Computed values

La2In3Ge [Pmm2] was studied in AM05, where its formation enthalpy equals -0.55 eV per atom. tetragonal TiCu4Al3 [No. 123] was studied in PET-OMat-S (machine-learned potential), where its formation enthalpy equals -0.26 eV per atom. hexagonal AgCu [No. 194] was studied in DFT (PBEsol), where its formation enthalpy equals 0.39 eV per atom. Within DFT-LDA, ZrVSe3Te [P3m1] is found to have a formation enthalpy of -0.90 eV per atom. Within r2SCAN meta-GGA, tetragonal Sc6AlSn [No. 123] is found to have a formation enthalpy of -0.36 eV per atom. monoclinic ordered Hf0.75Zr0.25Ge [No. 8] was studied in TM (remark: doubtful: it includes the strain energy of another functional's geometry), where its formation enthalpy equals -0.83 eV per atom. Within LAK, orthorhombic ordered W0.5Mo0.5Ge2 [No. 65] is found to have a formation enthalpy of 0.09 eV per atom. ZrFe3Co2 [Imm2] was studied in HSE06 hybrid DFT, where its formation enthalpy equals -0.24 eV per atom. tetragonal ordered Sn0.5Ge0.5O2 [No. 109] was studied in SCAN+rVV10 (remark: doubtful: it includes the strain energy of another functional's geometry), where its formation enthalpy equals -1.89 eV per atom. Within DFT (PBEsol), Mg2SrWO6 [C2/m] is found to have a formation enthalpy of -2.57 eV per atom. Within r2SCAN+D4, Na4SiCN4 [C2/m] (remark: doubtful: it includes the strain energy of another functional's geometry) is found to have a formation enthalpy of -0.41 eV per atom. orthorhombic ordered Mg0.25Zn0.75Te0.5S0.25Se0.25 [No. 38] was studied in r2SCAN meta-GGA, where its formation enthalpy equals -0.84 eV per atom. Within DFT-LDA, tetragonal TiNbAu [No. 129] is found to have a formation enthalpy of -0.33 eV per atom. Within PET-OMat-S (machine-learned potential), trigonal NiCuAs2 [No. 164] is found to have a formation enthalpy of -0.14 eV per atom. trigonal VMo2 [No. 164] was studied in HSE06 hybrid DFT (remark: doubtful: it includes the strain energy of another functional's geometry), where its formation enthalpy equals -0.13 eV per atom. Within PET-OMat-S (machine-learned potential), Li3LaAs2 [P-3m1] is found to have a formation enthalpy of -1.02 eV per atom. Within rVV10, tetragonal AgH2N [No. 113] is found to have a formation enthalpy of 0.20 eV per atom. Within PET-MAD-S 1.6 (machine-learned potential), tetragonal BaAgGaSn2 [No. 119] is found to have a formation enthalpy of -0.46 eV per atom. monoclinic ordered Sc0.25In0.5Al0.25N [No. 10] was studied in MACE-MPA-0 (machine-learned potential), where its formation enthalpy equals -0.57 eV per atom. cubic CuSnBi [No. 216] was studied in r2SCAN meta-GGA, where its formation enthalpy equals 0.15 eV per atom. Within MACE-MPA-0 (machine-learned potential), tetragonal MoMn4 [No. 87] is found to have a formation enthalpy of 0.06 eV per atom. Within DFT (PBEsol), trigonal Na2H6PtO6 [No. 147] (remark: doubtful: it includes the strain energy of another functional's geometry) is found to have a formation enthalpy of -1.16 eV per atom. hexagonal CaNiSi2 [No. 194] was studied in DFT (PBEsol), where its formation enthalpy equals -0.64 eV per atom. hexagonal HfTaNi6 [No. 187] was studied in AM05, where its formation enthalpy equals -0.46 eV per atom. Within SevenNet-l3i5 (machine-learned potential), La3ScO [Pm-3m] is found to have a formation enthalpy of -1.15 eV per atom. Within r2SCAN+SOC, rhombohedral ordered Sr2PBr0.5I0.5 [No. 166] is found to have a formation enthalpy of -1.80 eV per atom. Within r2SCAN meta-GGA, triclinic ordered LiVSe2.5S0.5 [No. 1] is found to have a formation enthalpy of -0.80 eV per atom. orthorhombic KY2F7 [No. 65] was studied in r2SCAN meta-GGA, where its formation enthalpy equals -4.18 eV per atom. Ca2ZrTiO6 [C2/m] was studied in r2SCAN+D3(BJ)-ATM, where its formation enthalpy equals -3.53 eV per atom. Within DFT-LDA, tetragonal Rh3Si [No. 140] (remark: doubtful: it includes the strain energy of another functional's geometry) is found to have a formation enthalpy of -0.53 eV per atom. Within HSE06 hybrid DFT, cubic AgCuAl6 [No. 225] is found to have a formation enthalpy of 0.02 eV per atom. Within r2SCAN+rVV10, tetragonal barium tungsten oxide is found to have a formation enthalpy of -2.90 eV per atom. Experimentally, it has a formation enthalpy of -1703 kJ/mol (298 K).